According to HSE06 + SOC, substitutional P on Ge site 3 of plane 4, with 2 Ge and 2 Si nearest neighbors, in sample 22 of an amorphous Ti$_{0.50}$(Si,Ge)0.50 contact to Si$_{0.5}$Ge$_{0.5}$ has an impurity segregation energy from the bulk of -0.37 eV and an n-SBH change of -0.663 eV. According to HSE06 + SOC, the in-film S-on-Si substitution with 5 Ti and 3 Si neighbours at the a-Ti$_{0.50}$Si$_{0.50}$-on-Si contact (site 8, wide sample 9) has an impurity segregation energy from the bulk of -2.26 eV and an n-SBH change of -0.004 eV. According to r2SCAN (VASP, unrelaxed, k points: 2), the Ga-doped a-Ti$_{0.33}$Si$_{0.67}$/Si contact (sample 4, dopant on Si site 2 in plane 2, with 4 Si neighbors) has an impurity segregation energy from the bulk of -0.4 eV and an n-SBH change of 0.538 eV. At the HSE06 + SOC level, the As-doped a-Ti$_{0.33}$(Si,Ge)0.67/Si$_{0.5}$Ge$_{0.5}$ contact (sample 2, dopant on Ge site 4 in plane 1, next to 2 Ti, 2 Ge and 1 Si) shows an impurity segregation energy from the bulk of -1.03 eV and an n-SBH change of -0.298 eV. At the HSE06 + SOC level, the Sb_Si defect coordinated to 3 Ge and 1 Si at site 1 in plane 3 of Si$_{0.5}$Ge$_{0.5}$/a-Ti$_{0.50}$(Si,Ge)0.50 junction sample 7 shows an impurity segregation energy from the bulk of -0.58 eV and an n-SBH change of -0.973 eV. At the r2SCAN (VASP, relaxed, k points: 3) level, the in-film Se-on-Si substitution with 5 Ti and 3 Si neighbours at the a-Ti$_{0.50}$Si$_{0.50}$-on-Si contact (site 8, wide sample 9) shows an impurity segregation energy from the bulk of -1.50 eV, an n-SBH change of 0.001 eV and an extra volume due to the impurity atom of 10.1 Å3. According to HSE06 + SOC, the B-doped a-Ti$_{0.50}$Si$_{0.50}$/Si contact (sample 23, dopant on Si site 1 in plane 3, with 4 Si neighbors) has an impurity segregation energy from the bulk of -0.79 eV and an n-SBH change of 0.500 eV. According to HSE06 + SOC, substitutional B at Ge site 5, coordinated by 2 Ti, 2 Ge and 2 Si, on the film side of the a-Ti$_{0.50}$(Si,Ge)0.50/Si$_{0.5}$Ge$_{0.5}$ interface (wide sample 9) has an impurity segregation energy from the bulk of -0.15 eV and an n-SBH change of -0.014 eV. According to r2SCAN (VASP, relaxed, cells: 2), P for Si in plane 3 (site 3, with 4 Si as neighbours) at a contact of amorphous Co0.50Si0.50 on Si, sample 2 has an impurity segregation energy from the bulk of -0.73 eV, an n-SBH change of -0.550 eV and an extra volume due to the impurity atom of -1.39 Å3. According to r2SCAN (our DFT code, unrelaxed, k points: 2, spin orbit: False), the Sn_Si defect coordinated to 1 Ge and 3 Si at site 1 in plane 3 of Si$_{0.5}$Ge$_{0.5}$/a-Ti$_{0.50}$(Si,Ge)0.50 junction sample 13 has an impurity segregation energy from the bulk of 0.18 eV and an n-SBH change of -0.004 eV. According to HSE06 + SOC, the As-doped a-Ti$_{0.50}$Si$_{0.50}$/Si contact (sample 14, dopant on Si site 1 in plane 2, with 4 Si neighbors) has an impurity segregation energy from the bulk of -0.72 eV and an n-SBH change of -0.100 eV. At the r2SCAN (VASP, relaxed, k points: 4, spin orbit: False) level, the tin interstitial at site 1 (4 Ti and 5 Si neighbours) in an amorphous Ti$_{0.50}$Si$_{0.50}$ contact layer on silicon (sample 23) shows an impurity segregation energy from the bulk of -0.24 eV, an n-SBH change of -0.200 eV and an extra volume due to the impurity atom of 17.4 Å3. According to r2SCAN (VASP, relaxed, k points: 3), Ga replacing Si in atomic layer 2 of the interface between amorphous Ti$_{0.50}$(Si,Ge)0.50 and Si$_{0.5}$Ge$_{0.5}$ (site 1, coordinated to 2 Ge and 2 Si, wide sample 7) has an impurity segregation energy from the bulk of -0.59 eV, an n-SBH change of 0.103 eV and an extra volume due to the impurity atom of 0.540 Å3. According to HSE06 + SOC, substitutional C on Si site 2 (4 Ti and 4 Si neighbors) in the film of the amorphous Ti$_{0.50}$Si$_{0.50}$/Si contact (sample 3) has an impurity segregation energy from the bulk of -0.38 eV and an n-SBH change of 0.110 eV. According to r2SCAN (VASP, unrelaxed), antimony replacing silicon at site 3 (surrounded by 4 Ti and 2 Si) in atomic plane 1 of sample 7 of an amorphous Ti$_{0.50}$Si$_{0.50}$ contact on silicon has an impurity segregation energy from the bulk of -1.25 eV and an n-SBH change of -0.092 eV. At the HSE06 + SOC level, P for Ge in plane 1 (site 3, with 2 Ti and 3 Ge as neighbours) at a contact of amorphous Ti0.50Ge0.50 on Ge, sample 1 shows an impurity segregation energy from the bulk of -0.99 eV and an n-SBH change of -0.168 eV.